Relaxed structures from a DFT study of the P vacancy at the coherent twin boundary on (111) in BP (F-43m); a rotation twin

They can include metastable forms, forms that only their symmetry keeps from distorting, and reference structures, such as a clean host or a free molecule. Many lattices were held, and may come from another functional. Learned potentials proposed many of the starting structures, and made any amorphous part.

A periodic cell with the fault and a point defect at one site (168 B and 167 P atoms, charge +1), relaxed in r2SCAN:
335
Lattice="9.6139 -5.5506 0 0 11.1011 0 0 0 36.678" pbc="T T T"
P 4.807 -2.776 1.937
P 8.01 -2.775 1.937
P 6.41 0 1.936
P 9.613 0 1.937
P 8.012 2.776 1.937
P 9.612 5.55 1.936
P 3.204 5.553 1.936
P 6.41 5.551 1.937
P 1.602 8.325 1.937
P 3.204 -0.004 1.96
P 1.597 2.778 1.959
P 4.81 2.778 1.959
B 3.204 1.851 2.432
B 6.409 -3.7 2.593
B 9.611 -3.705 2.591
B 4.812 -0.925 2.591
B 8.012 -0.925 2.593
B 6.411 1.847 2.591
B 1.605 4.63 2.591
B 4.804 4.63 2.591
B 8.011 4.626 2.593
B 0 7.401 2.592
B 3.204 7.402 2.593
B 1.597 10.176 2.591
P 1.62 -0.918 4.546
P 4.787 -0.918 4.546
P 0.014 1.864 4.546
P 6.393 1.864 4.546
P 1.598 4.607 4.546
P 4.81 4.607 4.546
P 6.408 -3.699 4.55
P 8.008 -0.922 4.553
P 8.014 4.628 4.553
P 0 7.401 4.55
P 3.204 7.397 4.553
B 8.01 -4.626 5.213
B 6.409 -1.849 5.214
B 9.61 -1.847 5.216
B 8.011 0.925 5.213
B 6.412 3.703 5.216
B 9.612 3.701 5.214
B 1.602 6.477 5.214
B 4.805 6.478 5.214
B 3.204 9.248 5.217
B 1.472 0.851 5.265
B 4.935 0.851 5.265
B 3.204 3.851 5.265
P 8.013 -4.621 7.171
P 6.404 -1.848 7.171
P 9.61 -1.847 7.173
P 1.621 0.938 7.169
P 4.786 0.938 7.169
P 8.008 0.929 7.17
P 3.203 3.679 7.169
P 6.411 3.703 7.173
P 1.6 6.473 7.171
P 4.807 6.473 7.171
P 3.204 9.248 7.173
P 0.003 9.253 7.171
B 8.009 -2.772 7.829
B 3.203 -0.005 7.829
B 6.411 0 7.828
B 9.611 0.002 7.829
B 1.596 2.78 7.83
B 4.811 2.78 7.829
B 8.012 2.778 7.829
B 3.204 5.555 7.828
B 6.41 5.552 7.829
B 9.61 5.55 7.828
B 1.602 8.325 7.829
B 4.805 8.325 7.829
P 4.806 -2.775 9.814
P 8.01 -2.773 9.814
P 0 0.001 9.814
P 3.203 0 9.814
P 6.407 0.002 9.814
P 9.611 0.001 9.814
P 1.6 2.777 9.814
P 4.807 2.777 9.814
P 8.011 2.777 9.814
P 3.204 5.55 9.814
P 6.41 5.552 9.814
P 1.601 8.325 9.814
B 8.011 -4.623 10.471
B 3.203 -1.85 10.471
B 6.407 -1.849 10.471
B 9.612 -1.849 10.471
B 1.602 0.926 10.471
B 4.805 0.927 10.471
B 8.01 0.927 10.471
B 3.203 3.701 10.471
B 6.409 3.702 10.471
B 1.6 6.476 10.471
B 4.807 6.476 10.471
B 0 9.251 10.471
P 8.011 -4.624 12.432
P 3.203 -1.849 12.432
P 6.408 -1.848 12.432
P 9.613 -1.849 12.432
P 1.601 0.926 12.433
P 4.805 0.927 12.432
P 8.01 0.926 12.432
P 3.203 3.701 12.432
P 6.408 3.702 12.432
P 1.601 6.476 12.432
P 4.805 6.476 12.432
P -0.001 9.253 12.432
B 6.408 -3.699 13.083
B 9.613 -3.699 13.084
B 1.601 -0.924 13.084
B 4.805 -0.924 13.084
B 8.01 -0.924 13.083
B 3.203 1.851 13.084
B 6.408 1.851 13.084
B 9.613 1.851 13.083
B 1.601 4.626 13.084
B 4.806 4.627 13.084
B 8.01 4.627 13.084
B 3.203 7.402 13.084
P 6.408 -3.699 15.047
P 1.601 -0.924 15.047
P 4.806 -0.924 15.047
P 8.01 -0.924 15.047
P -0.001 1.851 15.047
P 3.203 1.851 15.047
P 6.408 1.851 15.047
P 9.613 1.851 15.047
P 1.602 4.627 15.047
P 4.806 4.627 15.047
P 8.01 4.626 15.047
P 3.203 7.402 15.047
B 9.612 -5.55 15.7
B 4.806 -2.774 15.699
B 8.01 -2.774 15.699
B 3.203 0.001 15.699
B 6.408 0.001 15.699
B 9.613 0.001 15.699
B 1.601 2.776 15.7
B 4.806 2.776 15.699
B 8.01 2.776 15.699
B 3.203 5.552 15.7
B 6.408 5.552 15.699
B 1.601 8.327 15.699
P 4.806 -2.774 17.662
P 8.011 -2.775 17.662
P -0.001 0.001 17.663
P 3.204 0.001 17.662
P 6.409 0.001 17.662
P 1.602 2.776 17.663
P 4.806 2.776 17.662
P 8.011 2.776 17.662
P 0 5.551 17.662
P 3.204 5.552 17.663
P 6.408 5.551 17.662
P 1.601 8.327 17.662
B 8.011 -4.625 18.315
B 3.204 -1.849 18.315
B 6.409 -1.85 18.315
B 1.601 0.926 18.315
B 4.806 0.926 18.315
B 8.011 0.926 18.315
B -0.001 3.701 18.315
B 3.204 3.701 18.315
B 6.408 3.701 18.315
B 9.613 3.701 18.315
B 1.601 6.477 18.315
B 4.806 6.477 18.315
P 8.011 -4.625 20.278
P 6.409 -1.85 20.278
P 3.205 -1.85 20.278
P 1.602 0.925 20.278
P 4.807 0.925 20.277
P 8.012 0.925 20.278
P 0 3.701 20.278
P 3.205 3.701 20.278
P 6.409 3.701 20.278
P 1.602 6.476 20.278
P 4.807 6.476 20.278
P 0 9.251 20.278
B 6.409 -3.7 20.931
B 1.602 -0.925 20.931
B 4.807 -0.925 20.93
B 8.012 -0.925 20.931
B 0 1.85 20.931
B 3.205 1.85 20.93
B 6.409 1.85 20.93
B 1.602 4.626 20.931
B 4.807 4.626 20.931
B 8.011 4.626 20.931
B 0 7.401 20.931
B 3.204 7.401 20.931
P 6.41 -3.7 22.894
P 1.603 -0.925 22.893
P 4.808 -0.925 22.893
P 8.012 -0.925 22.893
P 0.001 1.85 22.893
P 6.41 1.85 22.893
P 3.205 1.85 22.893
P 1.603 4.625 22.893
P 4.807 4.626 22.893
P 8.012 4.625 22.893
P 0 7.401 22.894
P 3.205 7.401 22.893
B 4.807 -2.775 23.546
B 8.012 -2.776 23.547
B 0 0 23.547
B 3.205 0 23.546
B 6.41 0 23.546
B 1.603 2.775 23.546
B 4.807 2.775 23.546
B 8.012 2.775 23.546
B 0.001 5.55 23.547
B 3.205 5.551 23.547
B 6.409 5.55 23.546
B 1.603 8.326 23.547
P 4.808 -2.776 25.508
P 8.013 -2.776 25.508
P 0.001 -0.001 25.508
P 3.206 0 25.507
P 6.41 -0.001 25.508
P 1.604 2.774 25.508
P 4.808 2.775 25.507
P 8.013 2.774 25.508
P 0.001 5.55 25.508
P 3.206 5.55 25.508
P 6.41 5.55 25.508
P 1.604 8.325 25.508
B 8.013 -4.626 26.163
B 3.206 -1.851 26.162
B 6.411 -1.851 26.163
B 1.604 0.924 26.163
B 4.808 0.924 26.163
B 8.013 0.924 26.163
B 0.002 3.699 26.163
B 3.206 3.7 26.163
B 6.41 3.7 26.162
B 1.603 6.475 26.163
B 4.808 6.475 26.163
B 0.001 9.25 26.163
P 8.013 -4.627 28.148
P 3.206 -1.851 28.148
P 6.411 -1.851 28.148
P 1.604 0.924 28.148
P 4.808 0.924 28.148
P 8.013 0.924 28.148
P 0.002 3.699 28.148
P 3.206 3.7 28.148
P 6.411 3.699 28.148
P 1.604 6.475 28.148
P 4.808 6.475 28.148
P 0.001 9.25 28.148
B 4.809 -2.776 28.807
B 8.013 -2.776 28.807
B 0.001 -0.001 28.808
B 3.206 -0.001 28.807
B 6.411 -0.001 28.807
B 1.604 2.774 28.808
B 4.808 2.774 28.807
B 8.013 2.774 28.807
B 0.002 5.549 28.807
B 3.206 5.55 28.807
B 6.411 5.55 28.807
B 1.604 8.325 28.807
P 4.808 -2.776 30.766
P 8.013 -2.776 30.766
P 0.001 -0.001 30.767
P 3.206 -0.001 30.767
P 6.411 -0.001 30.767
P 1.604 2.774 30.767
P 4.808 2.774 30.767
P 8.013 2.774 30.766
P 0.002 5.549 30.767
P 3.206 5.55 30.767
P 6.411 5.55 30.766
P 1.604 8.325 30.766
B 6.411 -3.701 31.421
B 1.604 -0.926 31.421
B 4.809 -0.926 31.421
B 8.014 -0.927 31.421
B 0.002 1.849 31.421
B 3.206 1.849 31.421
B 6.411 1.849 31.421
B 1.604 4.624 31.421
B 4.808 4.624 31.421
B 8.012 4.624 31.421
B 0.001 7.4 31.421
B 3.206 7.4 31.421
P 6.41 -3.701 33.382
P 1.603 -0.926 33.383
P 4.808 -0.926 33.383
P 8.013 -0.926 33.383
P 0.001 1.849 33.383
P 3.206 1.849 33.384
P 6.411 1.849 33.383
P 1.603 4.625 33.383
P 4.808 4.625 33.383
P 8.012 4.625 33.383
P 0.001 7.4 33.382
P 3.206 7.4 33.383
B 8.012 -4.626 34.037
B 6.411 -1.851 34.037
B 3.206 -1.85 34.037
B 1.604 0.924 34.037
B 4.808 0.924 34.037
B 8.013 0.924 34.037
B 0.002 3.699 34.037
B 3.206 3.699 34.037
B 6.409 3.699 34.037
B 1.603 6.475 34.037
B 4.808 6.475 34.037
B 0.001 9.25 34.037
P 8.012 -4.626 35.998
P 6.41 -1.851 35.998
P 9.612 -1.849 36.001
P 1.602 0.924 36.002
P 4.808 0.924 36.002
P 8.012 0.925 35.998
P 3.205 3.701 36.002
P 6.411 3.701 36.001
P 1.602 6.476 35.998
P 4.807 6.476 35.998
P 3.205 9.248 36.001
P 0 9.251 35.998
B 1.604 2.774 36.65
B 4.806 2.774 36.65
B 4.808 -2.775 36.654
B 8.012 -2.776 36.654
B 3.205 0.001 36.65
B 6.411 -0.001 36.654
B 8.012 2.775 36.654
B 0.001 5.551 36.654
B 3.205 5.552 36.653
B 6.409 5.551 36.654
B 1.602 8.326 36.654
B -0.001 11.1 36.654

A periodic cell with the fault and a point defect at one site (168 B and 167 P atoms, charge +1), relaxed in r2SCAN:
335
Lattice="9.6139 -5.5506 0 0 11.1011 0 0 0 36.678" pbc="T T T"
P 4.803 -2.773 1.937
P 8.007 -2.794 1.929
P 3.189 0.014 1.93
P 6.409 0 1.934
P 1.606 2.756 1.929
P 4.81 2.778 1.937
P 8.03 2.782 1.93
P 0 5.547 1.936
P 3.204 5.551 1.934
P 6.424 5.564 1.93
P 1.583 8.332 1.929
B 6.406 -3.698 2.6
B 1.732 -1 2.649
B 4.807 -0.926 2.598
B 8.012 -0.924 2.598
B 3.207 1.852 2.6
B 6.408 1.85 2.598
B 0 2 2.649
B 1.601 4.627 2.597
B 4.806 4.625 2.597
B 7.882 4.551 2.649
B 0 7.397 2.6
B 3.206 7.401 2.598
P 6.406 -3.699 4.558
P 1.584 -0.914 4.554
P 4.805 -0.922 4.556
P 8.011 -0.929 4.556
P 0 1.828 4.554
P 3.208 1.852 4.558
P 6.414 1.851 4.556
P 1.604 4.622 4.556
P 4.81 4.629 4.556
P 8.031 4.636 4.554
P 0 7.397 4.558
P 3.201 7.402 4.556
B 8.007 -4.622 5.213
B 3.208 -1.852 5.212
B 6.408 -1.85 5.212
B 1.608 0.928 5.213
B 4.809 0.927 5.212
B 8.013 0.923 5.212
B 0.001 3.704 5.212
B 3.207 3.701 5.212
B 6.407 3.699 5.212
B 1.602 6.474 5.212
B 4.806 6.477 5.212
B 0.001 9.245 5.213
P 8.012 -4.626 7.174
P 6.409 -1.85 7.173
P 3.203 -1.849 7.175
P 1.604 0.925 7.175
P 4.809 0.926 7.174
P 8.013 0.923 7.173
P 0.001 3.697 7.174
P 3.207 3.701 7.173
P 6.413 3.702 7.174
P 1.603 6.474 7.174
P 4.807 6.476 7.173
P 0.001 9.25 7.175
B 4.808 -2.775 7.827
B 8.012 -2.776 7.827
B 0.001 0 7.827
B 3.206 0.001 7.827
B 6.41 0 7.828
B 1.604 2.775 7.827
B 4.808 2.775 7.827
B 8.013 2.774 7.827
B 0.001 5.55 7.827
B 3.206 5.551 7.828
B 6.41 5.551 7.827
B 1.603 8.325 7.827
P 4.808 -2.775 9.814
P 8.013 -2.776 9.813
P 0.002 0 9.814
P 3.206 0.001 9.814
P 6.411 0 9.813
P 1.604 2.775 9.813
P 4.809 2.776 9.813
P 8.013 2.775 9.814
P 0.002 5.55 9.813
P 3.206 5.551 9.814
P 6.411 5.551 9.813
P 1.604 8.326 9.814
B 8.013 -4.626 10.471
B 6.411 -1.85 10.47
B 3.206 -1.85 10.471
B 1.604 0.925 10.471
B 4.809 0.925 10.47
B 8.013 0.925 10.47
B 0.002 3.7 10.47
B 3.206 3.7 10.47
B 6.411 3.701 10.471
B 1.604 6.476 10.47
B 4.808 6.476 10.47
B 0.001 9.251 10.471
P 8.013 -4.625 12.431
P 6.41 -1.85 12.431
P 3.205 -1.85 12.431
P 1.603 0.925 12.431
P 4.808 0.925 12.431
P 8.013 0.925 12.431
P 0.001 3.7 12.431
P 3.206 3.7 12.431
P 6.41 3.701 12.431
P 1.603 6.476 12.431
P 4.808 6.476 12.431
P 0.001 9.251 12.431
B 6.41 -3.7 13.083
B 1.603 -0.925 13.083
B 4.808 -0.925 13.083
B 8.013 -0.925 13.083
B 0.001 1.85 13.083
B 3.206 1.85 13.083
B 6.41 1.85 13.083
B 1.603 4.626 13.083
B 4.808 4.626 13.083
B 8.013 4.626 13.083
B 0.001 7.401 13.083
B 3.205 7.401 13.083
P 6.41 -3.7 15.046
P 1.603 -0.925 15.046
P 4.807 -0.925 15.046
P 8.012 -0.925 15.046
P 0 1.85 15.046
P 3.205 1.851 15.046
P 6.41 1.851 15.046
P 1.603 4.626 15.046
P 4.807 4.626 15.046
P 8.012 4.626 15.046
P 0 7.401 15.046
P 3.205 7.401 15.046
B 4.807 -2.775 15.698
B 8.012 -2.775 15.698
B 0 0 15.699
B 3.205 0 15.699
B 6.41 0 15.698
B 1.603 2.775 15.698
B 4.807 2.776 15.699
B 8.012 2.775 15.699
B 0 5.551 15.698
B 3.205 5.551 15.699
B 6.41 5.551 15.698
B 1.603 8.326 15.699
P 4.807 -2.775 17.661
P 8.012 -2.775 17.661
P 0 0 17.662
P 3.205 0 17.661
P 6.41 0 17.661
P 1.603 2.776 17.661
P 4.807 2.776 17.661
P 8.012 2.776 17.661
P 0 5.551 17.661
P 3.205 5.551 17.661
P 6.409 5.551 17.661
P 1.603 8.326 17.661
B 8.012 -4.625 18.314
B 3.205 -1.85 18.314
B 6.409 -1.85 18.314
B 1.603 0.925 18.314
B 4.807 0.925 18.314
B 8.012 0.925 18.314
B 0 3.7 18.314
B 3.205 3.7 18.315
B 6.41 3.701 18.314
B 1.603 6.476 18.315
B 4.807 6.476 18.314
B 0 9.251 18.315
P 8.012 -4.625 20.277
P 3.205 -1.85 20.277
P 6.409 -1.85 20.277
P 1.603 0.925 20.277
P 4.807 0.926 20.277
P 8.012 0.926 20.277
P 0 3.701 20.277
P 3.205 3.701 20.277
P 6.41 3.701 20.277
P 1.603 6.476 20.277
P 4.807 6.476 20.277
P 0 9.251 20.277
B 6.409 -3.7 20.93
B 1.602 -0.925 20.93
B 4.807 -0.925 20.93
B 8.012 -0.925 20.93
B 0 1.85 20.93
B 3.205 1.85 20.931
B 6.41 1.851 20.93
B 1.602 4.625 20.93
B 4.807 4.626 20.93
B 8.012 4.626 20.93
B 0 7.401 20.93
B 3.205 7.401 20.93
P 6.409 -3.7 22.893
P 1.602 -0.925 22.893
P 4.807 -0.925 22.893
P 8.012 -0.925 22.892
P 0 1.85 22.892
P 3.205 1.85 22.893
P 6.409 1.85 22.893
P 1.602 4.625 22.893
P 4.807 4.626 22.893
P 8.012 4.626 22.893
P 0 7.401 22.893
P 3.204 7.401 22.893
B 4.807 -2.775 23.546
B 8.011 -2.775 23.546
B 0 0 23.547
B 3.204 0 23.547
B 6.409 0 23.546
B 1.602 2.775 23.546
B 4.807 2.775 23.547
B 8.011 2.776 23.547
B 0 5.551 23.546
B 3.204 5.55 23.546
B 6.409 5.551 23.546
B 1.602 8.326 23.546
P 4.807 -2.775 25.507
P 8.012 -2.775 25.507
P 0 0.001 25.508
P 3.205 0 25.508
P 6.409 0 25.507
P 1.602 2.776 25.508
P 4.807 2.775 25.508
P 8.011 2.776 25.508
P 0 5.551 25.507
P 3.204 5.551 25.507
P 6.409 5.551 25.508
P 1.602 8.327 25.507
B 8.011 -4.625 26.163
B 3.204 -1.85 26.163
B 6.409 -1.85 26.162
B 1.602 0.925 26.163
B 4.807 0.925 26.163
B 8.011 0.926 26.163
B 0 3.701 26.163
B 3.204 3.701 26.163
B 6.409 3.701 26.163
B 1.602 6.476 26.163
B 4.807 6.476 26.162
B 0 9.251 26.163
P 8.01 -4.625 28.149
P 3.204 -1.85 28.149
P 6.408 -1.85 28.148
P 9.613 -1.849 28.149
P 1.601 0.925 28.149
P 4.806 0.925 28.148
P 8.01 0.926 28.148
P 3.203 3.701 28.148
P 6.408 3.7 28.149
P 9.613 3.701 28.149
P 1.601 6.476 28.148
P 4.806 6.476 28.148
B 9.613 -5.55 28.809
B 4.807 -2.776 28.808
B 8.011 -2.775 28.808
B 3.204 0 28.808
B 6.408 0 28.807
B 9.613 0.001 28.808
B 1.601 2.776 28.808
B 4.805 2.775 28.808
B 8.01 2.776 28.808
B 3.203 5.551 28.807
B 6.408 5.551 28.808
B 1.601 8.327 28.808
P 9.612 -5.55 30.768
P 4.806 -2.775 30.767
P 8.01 -2.775 30.767
P 3.204 0 30.767
P 6.408 0 30.766
P 9.613 0.001 30.767
P 1.601 2.775 30.767
P 4.805 2.775 30.767
P 8.01 2.775 30.767
P 3.203 5.551 30.766
P 6.408 5.551 30.767
P 1.601 8.326 30.767
B 6.41 -3.701 31.421
B 9.613 -3.7 31.422
B 1.601 -0.925 31.422
B 4.806 -0.925 31.421
B 8.01 -0.924 31.421
B 3.202 1.849 31.422
B 6.408 1.85 31.421
B 9.613 1.852 31.422
B 1.601 4.626 31.421
B 4.805 4.626 31.421
B 8.01 4.626 31.422
B 3.204 7.401 31.421
P 6.407 -3.699 33.385
P 9.613 -3.699 33.386
P 1.602 -0.925 33.386
P 4.806 -0.925 33.382
P 8.011 -0.924 33.382
P 9.613 1.849 33.385
P 3.205 1.851 33.385
P 6.408 1.85 33.382
P 1.602 4.626 33.382
P 4.805 4.626 33.382
P 8.009 4.625 33.386
P 3.204 7.401 33.382
B 8.012 -4.626 34.034
B 3.205 -1.85 34.037
B 6.409 -1.849 34.038
B 1.599 0.924 34.034
B 4.806 0.925 34.038
B 8.01 0.926 34.038
B -0.001 3.702 34.037
B 3.203 3.701 34.038
B 6.407 3.7 34.038
B 9.613 3.703 34.034
B 1.602 6.476 34.038
B 4.806 6.476 34.038
P 8.007 -4.623 36.021
P 3.205 -1.851 35.998
P 6.408 -1.85 35.998
P 1.605 0.927 36.021
P 4.806 0.926 35.999
P 8.011 0.925 35.999
P -0.001 3.703 35.997
P 3.204 3.701 35.999
P 6.407 3.7 35.998
P 9.613 3.696 36.021
P 1.601 6.475 35.998
P 4.806 6.476 35.999
B -0.001 0 36.494
B 4.807 -2.775 36.655
B 8.014 -2.771 36.652
B 3.206 -0.004 36.652
B 6.408 0 36.654
B 1.599 2.78 36.652
B 4.805 2.775 36.655
B 8.006 2.776 36.653
B 6.406 5.546 36.652
B -0.001 5.552 36.655
B 3.204 5.551 36.654
B 1.607 8.326 36.652

A periodic cell with the fault and a point defect at one site (168 B and 167 P atoms, charge +1), relaxed in r2SCAN:
335
Lattice="9.6139 -5.5506 0 0 11.1011 0 0 0 36.678" pbc="T T T"
P 4.807 -2.775 1.938
P 8.012 -2.775 1.938
P 0.001 0.001 1.937
P 3.205 0.001 1.938
P 6.41 0.001 1.937
P 1.603 2.776 1.938
P 4.808 2.776 1.938
P 8.012 2.776 1.938
P 0.001 5.551 1.938
P 3.205 5.551 1.937
P 6.41 5.551 1.938
P 1.603 8.326 1.938
B 6.41 -3.7 2.591
B 1.603 -0.924 2.591
B 4.808 -0.924 2.591
B 8.012 -0.924 2.591
B 0.001 1.851 2.591
B 3.206 1.851 2.591
B 6.41 1.851 2.591
B 1.603 4.626 2.591
B 4.808 4.626 2.591
B 8.013 4.626 2.591
B 0.001 7.401 2.591
B 3.206 7.401 2.591
P 6.411 -3.7 4.553
P 1.604 -0.924 4.553
P 4.808 -0.924 4.553
P 8.013 -0.924 4.553
P 0.001 1.851 4.553
P 3.206 1.851 4.553
P 6.411 1.851 4.553
P 1.604 4.626 4.553
P 4.808 4.626 4.553
P 8.013 4.626 4.553
P 0.001 7.401 4.553
P 3.206 7.401 4.553
B 8.013 -4.625 5.207
B 3.206 -1.849 5.207
B 6.411 -1.85 5.207
B 1.604 0.926 5.207
B 4.808 0.926 5.207
B 8.013 0.926 5.207
B 0.001 3.701 5.207
B 3.206 3.701 5.207
B 6.411 3.701 5.207
B 1.604 6.476 5.207
B 4.809 6.477 5.207
B 0.002 9.252 5.207
P 8.013 -4.625 7.168
P 3.206 -1.85 7.168
P 6.411 -1.85 7.168
P 1.604 0.926 7.168
P 4.809 0.926 7.168
P 8.013 0.926 7.168
P 0.002 3.701 7.168
P 3.206 3.701 7.168
P 6.411 3.701 7.168
P 1.604 6.476 7.168
P 4.809 6.476 7.168
P 0.002 9.252 7.168
B 4.808 -2.775 7.823
B 8.013 -2.775 7.824
B 0.002 0.001 7.824
B 3.206 0.001 7.824
B 6.411 0.001 7.823
B 1.604 2.776 7.824
B 4.809 2.776 7.823
B 8.014 2.776 7.824
B 0.002 5.551 7.823
B 3.207 5.551 7.823
B 6.411 5.551 7.824
B 1.604 8.326 7.824
P 4.809 -2.775 9.809
P 8.014 -2.775 9.809
P 0.002 0 9.81
P 3.207 0 9.809
P 6.412 0 9.808
P 1.605 2.776 9.809
P 4.81 2.776 9.809
P 8.014 2.776 9.809
P 0.003 5.55 9.809
P 3.207 5.551 9.808
P 6.412 5.551 9.809
P 1.605 8.326 9.809
B 8.014 -4.625 10.469
B 3.206 -1.849 10.468
B 6.411 -1.85 10.468
B 1.605 0.925 10.469
B 4.81 0.926 10.468
B 8.014 0.925 10.468
B 0.002 3.699 10.468
B 3.207 3.701 10.468
B 6.413 3.701 10.468
B 1.605 6.476 10.468
B 4.809 6.476 10.468
B 0.002 9.251 10.469
P 8.014 -4.625 12.43
P 3.209 -1.851 12.429
P 6.412 -1.85 12.426
P 1.606 0.925 12.43
P 4.81 0.925 12.427
P 8.014 0.925 12.427
P 0.003 3.702 12.429
P 3.207 3.701 12.427
P 6.41 3.699 12.429
P 1.605 6.475 12.427
P 4.809 6.475 12.427
P 0.003 9.25 12.431
B 6.411 -3.7 13.081
B 1.604 -0.925 13.078
B 4.81 -0.925 13.082
B 8.014 -0.925 13.082
B 0.003 1.848 13.078
B 6.412 1.85 13.082
B 3.208 1.851 13.081
B 1.605 4.625 13.082
B 4.809 4.626 13.082
B 8.015 4.626 13.078
B 0.003 7.399 13.081
B 3.207 7.4 13.082
P 6.41 -3.7 15.041
P 4.81 -0.926 15.042
P 8.014 -0.925 15.042
P 6.411 1.849 15.042
P 3.209 1.851 15.041
P 1.605 4.626 15.042
P 4.809 4.625 15.042
P 0.002 7.398 15.041
P 3.208 7.4 15.042
P 1.609 -0.928 15.065
P 0.003 1.854 15.065
P 8.011 4.623 15.065
B 0.003 -0.001 15.539
B 4.808 -2.775 15.699
B 8.009 -2.776 15.697
B 3.209 0.004 15.697
B 6.412 -0.001 15.698
B 1.61 2.775 15.697
B 4.81 2.775 15.699
B 8.017 2.771 15.697
B 0.002 5.549 15.699
B 3.207 5.55 15.698
B 6.41 5.554 15.697
B 1.602 8.321 15.697
P 4.812 -2.778 17.659
P 8.032 -2.782 17.652
P 3.192 -0.014 17.652
P 6.411 -0.001 17.656
P 1.585 2.768 17.652
P 4.805 2.772 17.659
P 8.009 2.794 17.652
P 6.426 5.537 17.652
P 0.002 5.554 17.659
P 3.206 5.55 17.656
P 1.608 8.345 17.652
B 3.209 -1.853 18.323
B 6.41 -1.851 18.321
B 4.809 0.926 18.32
B 8.014 0.923 18.32
B 0.002 3.703 18.323
B 3.208 3.699 18.32
B 6.408 3.698 18.323
B 1.603 6.474 18.32
B 4.808 6.476 18.32
B 7.883 -4.551 18.372
B 1.734 0.999 18.372
B 0.002 9.1 18.372
P 8.032 -4.637 20.277
P 3.209 -1.853 20.281
P 6.414 -1.852 20.279
P 1.584 0.913 20.277
P 4.805 0.921 20.279
P 8.011 0.928 20.279
P 0.001 3.704 20.281
P 3.202 3.698 20.279
P 6.407 3.697 20.281
P 1.604 6.479 20.279
P 4.811 6.472 20.279
P 0.001 9.272 20.277
B 6.407 -3.7 20.935
B 1.609 -0.93 20.936
B 4.809 -0.927 20.936
B 8.013 -0.924 20.936
B 6.408 1.849 20.935
B 0.001 1.856 20.936
B 3.208 1.851 20.935
B 1.603 4.626 20.936
B 4.806 4.623 20.935
B 8.007 4.621 20.936
B 0.001 7.396 20.935
B 3.207 7.399 20.936
P 1.602 -0.926 22.899
P 4.808 -0.927 22.898
P 8.012 -0.925 22.898
P 0 1.849 22.899
P 3.202 1.848 22.899
P 6.408 1.849 22.898
P 1.602 4.625 22.898
P 4.806 4.624 22.898
P 8.011 4.624 22.899
P 0 7.403 22.899
P 3.206 7.399 22.898
P 6.412 7.398 22.899
B 4.807 2.774 23.549
B 0 5.549 23.55
B 4.807 8.325 23.55
B 8.012 -2.776 23.55
B 3.205 -0.002 23.55
B 6.409 -0.001 23.551
B 1.602 2.775 23.55
B 8.011 2.774 23.55
B 3.204 5.549 23.551
B 6.409 5.549 23.55
B 1.603 8.325 23.55
B 0 11.1 23.55
P 8.011 -2.776 25.513
P 3.204 -0.001 25.513
P 6.409 -0.001 25.513
P 1.601 2.774 25.513
P 4.805 2.774 25.512
P 8.011 2.774 25.512
P 3.204 5.55 25.513
P 6.409 5.549 25.512
P -0.001 5.551 25.512
P 1.602 8.325 25.512
P 4.807 8.324 25.512
P -0.001 11.1 25.513
B 6.409 -1.851 26.166
B 1.602 0.924 26.166
B 4.806 0.924 26.166
B 8.011 0.924 26.166
B -0.001 3.7 26.165
B 3.203 3.699 26.166
B 6.408 3.699 26.165
B 1.602 6.475 26.166
B 4.806 6.474 26.166
B 8.011 6.475 26.166
B -0.001 9.25 26.166
B 3.204 9.25 26.165
P 6.408 -1.851 28.152
P 9.613 -1.851 28.152
P 1.601 0.924 28.152
P 4.806 0.924 28.152
P 8.01 0.924 28.152
P 3.203 3.699 28.152
P 6.408 3.699 28.152
P 9.613 3.699 28.152
P 1.601 6.475 28.152
P 4.806 6.475 28.152
P 8.01 6.475 28.152
P 3.204 9.25 28.152
B 8.011 -2.776 28.809
B 3.204 -0.001 28.809
B 6.408 -0.001 28.809
B 9.613 -0.001 28.809
B 1.601 2.775 28.809
B 4.806 2.774 28.809
B 8.01 2.774 28.809
B 3.203 5.55 28.809
B 6.408 5.55 28.809
B 9.613 5.55 28.809
B 1.601 8.325 28.809
B 4.806 8.325 28.809
P 8.011 -2.776 30.769
P 3.203 -0.001 30.77
P 6.408 -0.001 30.769
P 9.613 -0.001 30.77
P 1.601 2.775 30.769
P 4.806 2.775 30.77
P 8.01 2.775 30.77
P 6.408 5.55 30.769
P 9.613 5.55 30.769
P 3.203 5.55 30.769
P 1.601 8.325 30.77
P 4.806 8.325 30.77
B 6.408 -3.701 31.421
B 9.613 -3.701 31.422
B 1.601 -0.925 31.422
B 4.806 -0.925 31.422
B 8.01 -0.926 31.422
B 3.204 1.85 31.421
B 6.408 1.85 31.422
B 1.601 4.625 31.422
B 4.806 4.625 31.422
B 8.011 4.625 31.422
B -0.001 7.4 31.421
B 3.204 7.4 31.422
P 6.409 -3.701 33.384
P 1.601 -0.925 33.385
P 4.806 -0.925 33.385
P 8.011 -0.925 33.385
P -0.001 1.85 33.385
P 6.409 1.85 33.384
P 3.204 1.85 33.384
P 1.602 4.625 33.385
P 4.806 4.626 33.384
P 8.011 4.625 33.385
P -0.001 7.401 33.384
P 3.204 7.401 33.385
B 8.011 -4.625 34.038
B 3.204 -1.85 34.037
B 6.409 -1.85 34.037
B 1.602 0.925 34.038
B 4.806 0.925 34.037
B 8.011 0.925 34.037
B -0.001 3.7 34.037
B 3.204 3.7 34.037
B 6.409 3.7 34.037
B 1.602 6.476 34.037
B 4.807 6.476 34.037
B 0 9.251 34.038
P 8.011 -4.625 36
P 6.409 -1.85 36
P 3.204 -1.85 36
P 1.602 0.926 36
P 4.807 0.926 36
P 8.012 0.925 36
P 0 3.701 36
P 3.205 3.7 36
P 6.409 3.701 36
P 1.602 6.476 36
P 4.807 6.476 36
P 0 9.251 36
B 4.807 -2.775 36.653
B 8.012 -2.775 36.653
B 0 0 36.653
B 3.205 0 36.653
B 6.409 0 36.653
B 1.602 2.776 36.653
B 4.807 2.776 36.653
B 8.012 2.776 36.653
B 0 5.551 36.653
B 3.205 5.551 36.653
B 6.409 5.551 36.653
B 1.603 8.326 36.653
